- monoclinic HfO₂ [P2₁/c, monoclinic], Fᵢ-Hᵢ complex, charge +1, spin 1/2, about C1 symmetry, nucleus: Hf with 7 O at 2.04 to 2.24 Å, 4.25 Å from the atom with the most spin: PBEsol on HSE06 geometries (remark: the isotropic part lacks core polarization) isotropic hyperfine coupling constant of ¹⁷⁷Hf 9.82 MHz, axial hyperfine constant b of hafnium-177 with A∥ = a + 2b 3.25 MHz